Simulation summary

SnBiSbTe4, freestanding sheet, two layers, parallel, Te over Bi by optB88-vdW => calculated minimum direct band gap 0.553 eV
InScSTe2, freestanding sheet by GGA-PBE => calculated minimum direct band gap 1.149 eV
tin(IV) sulfide, freestanding sheet, two layers, parallel, S over Sn by r2SCAN+D3(BJ) => calculated minimum direct band gap 1.893 eV
Tl2O, sheet by HSE06@PBE => calculated minimum direct band gap 1.477 eV